First-principles data

Crystal  Space group  Case  Theory  Remark  Result
bare Si(001)-2×1  -  band of the antisymmetric C-H stretch of CH3 bonded to Si (2 modes per cell) at the reacting site after the step SiH3CH3(g) → SiH2CH3* + H* (at the two atoms of one dimer (bare Si and bare Si)), supercell cross-section 2.4 nm²  r²SCAN+rVV10  the product may have lower forms  harmonic wavenumber (intensity-weighted mean) 3103 cm-1; anharmonic wavenumber (Morse estimate) 2977 cm-1; harmonic wavenumber with D in place of H 2296 cm-1
α-quartz SiO2  P3221  interstitial B, charge +1, C1 symmetry, local vibrational mode: the highest of 3  PBEsol at r²SCAN's lattice  its lab check passed, but had no case like this; the structure may be metastable in r2SCAN  harmonic wavenumber 1571 cm-1